Simulation summary

(110) Co1 Ru1 Sc2 surface (Fm-3m, #225), 8.8-Å-thick slab by HSE12s (remark: doubtful: it includes the strain energy of another functional's geometry) → surface energy 2.20 J/m²
(001) Mg1 Zn2 surface (C2/c, #15), 9.6-Å-thick slab by LDA (remark: doubtful: it includes the strain energy of another functional's geometry) → surface energy 0.57 J/m²
ScNi4As2 (P42/mnm), (001) surface, 9.3 Å film by HISS (remark: doubtful: it includes the strain energy of another functional's geometry) → surface energy 1.75 J/m²
(010) Mo3 Si4 Zr2 surface (P21/c, #14), 10.1-Å-thick slab by MACE-MPA-0 (machine-learned potential) → surface energy 2.39 J/m²